Calculated properties

Q: What does DFT (r2SCAN) give for Mg2Pb3S3Se2 (R-3m) (under biaxial strain of +1% in the (10-10) plane)?
A: The lowest Γ-point phonon frequency excluding acoustic modes (imaginary reported as negative) is 31.75 cm-1.

Task: estimate the BLYP result for Ag2V (Cmcm) (remark: not the ground state).
Answer: net magnetization 0.63 Bohr magnetons per atom

Task: estimate the rev-vdW-DF2 result for CuAgAl2C2O2Cl8 (P1) (-0.75% uniaxial strain along [010]).
Answer: calculated band gap 3.59 eV

Q: What does DFT (r2SCAN) give for SiO2 (P21/c) (+1.5% biaxial strain in the (100) plane) (remark: doubtful: two programs disagree under PBEsol)?
A: The length of lattice vector a is 8.648 angstrom.

Task: estimate the DFT (r2SCAN) result for BaCa6KLa3Sr (I4mm).
Answer: mass density 2.740 g/cm^3, average nearest-neighbour interatomic distance 3.844 angstrom, length of lattice vector a 6.114 angstrom, lattice constant c 29.87 angstrom, Ba–neighbour distance averaged over the 14 closest atoms 4.430 angstrom and K–neighbour distance averaged over the 14 closest atoms 4.424 angstrom

Q: What does hybrid DFT (HSE06) give for Ca2CsRbSb2 (P4mm)?
A: The calculated direct band gap is 2.280 eV.

Q: What does PET-OMAD-S (machine-learned potential) give for Al2Ga3In3Sb8 (R3m)?
A: The cell volume per atom is 30.9 Å³ per atom.

Task: estimate the PBEsol+SOC result for AlDyMgPb2 (P3m1).
Answer: net magnetization 0.90 Bohr magnetons per atom